h-BN [P6₃/mmc, No. 194], Be_B–C_N complex, at the measured lattice, charge 0, spin 1, about C2v symmetry, nucleus: C with 2 B at 1.50 Å and 1 Be at 1.76 Å, part of the defect and with the most spin
functional: r2SCAN on HSE06 geometries
remark: the ground state is unsure; in a test radical the isotropic part was over 25% off the all-electron value
isotropic ¹³C hyperfine coupling constant: 76.8 MHz
¹³C anisotropic hyperfine parameter b (A∥ = a + 2b): -33.0 MHz